First-principles data

With HSE06, we obtain for Cd4Zn4SeO7 [Cm, no. 8] (middle pair) (remark: doubtful: it includes the strain energy of another functional's geometry) an interaction energy of the pair (negative for attraction) of -0.925 eV.
Calculations on Ba2Sr3Nb4O15 [P3m1] with N12 yield a mean electron effective mass of 0.87 electron masses.
Calculations on a (0 0 1) slab of Au5Ag6Ga [Immm, no. 71] (6.0 Å film) with r2SCAN yield a mean distance to the nearest neighbour of 2.808 Å, a distance between the film's outermost nuclei of 4.067 Å and a shortest distance between two atoms of 2.714 Å.
With r2SCAN, we obtain for a (1 0 0) slab of La2OSe2 [Cmc2_1, no. 36] (6.2 Å film) an ionization potential of 4.5 eV.
With r2SCAN+SOC, we obtain for a (3 1 1) slab of L12 TiIr3 (4.6 Å film) (remark: doubtful: it includes the strain energy of another functional's geometry) a surface energy of 3.2 J/m².
Calculations on a chromium atom occupying a titanium lattice site in rhombohedral BaTiO3 (25% Cr) with PBEsol yield a net spin moment of the cell of 2 μB and a largest spin moment on one atom of 1.544 μB.
Calculations on Mo4Ru6CoNi [Cm, no. 8] with r2SCAN yield a density of 11.17 g/cm³, a mean distance to the nearest neighbour of 2.618 Å, a lattice constant a of 26.13 Å, a lattice constant b of 2.721 Å, a lattice constant c of 4.710 Å and a β of the conventional cell of 100.4 °.
Calculations on an indium atom occupying a silver lattice site (site 1 of 2) in Ag3PS4 [Pmn2_1, no. 31] (1 in 12) with WC (remark: doubtful: it includes the strain energy of another functional's geometry) yield a substitution energy of 0.0 eV.
With HISS, we obtain for the (010) surface of Pb4SnSe2Te3 [Imm2] (6.3 Å film) (remark: doubtful: it includes the strain energy of another functional's geometry) a surface energy of 0.1 J/m².
Calculations on a zinc atom occupying a gallium lattice site in ordered AgGa0.5Al0.5O2 [I-4, no. 82] (1 in 4) with r2SCAN+rVV10 yield a substitution energy of 2.8 eV.
Calculations on a tellurium atom occupying a sulfur lattice site in ordered Cs2S0.5Se0.5 [R-3m, no. 166] (1 in 4) with HISS yield a calculated widest gap near the Fermi level of 2.925 eV and a calculated gap between filled and empty levels of 2.925 eV.
With HSE06, we obtain for a (1 1 0) slab of VW2Cr3 [P4/mmm, no. 123] (8.4 Å film) a density of states within about 0.2 eV of the Fermi level of 0.536 states/eV per atom.
With HSE06, we obtain for a (0 0 1) slab of CoNi2Sn4 [C2/m, no. 12] (10.0 Å film) a work function of 4.1 eV.
Calculations on a (1 0 0) slab of LaNiCuAl2 [P4/nmm, no. 129] (4.2 Å film) with HSE06 yield a work function of 2.9 eV.
Calculations on a vanadium atom occupying a silicon lattice site (site 2 of 4) in SiO2 [P1, no. 1] (1 in 16) with r2SCAN (remark: doubtful: it includes the strain energy of another functional's geometry) yield a substitution energy of 2.1 eV.
With PBEsol+D3(BJ), we obtain for a neutral vacancy on the oxygen sublattice (1-fold site) in C2BiO3 [C2/m, no. 12] (36-atom cell, from the pure elements) (remark: doubtful: it includes the strain energy of another functional's geometry) a formation energy of 3.9 eV.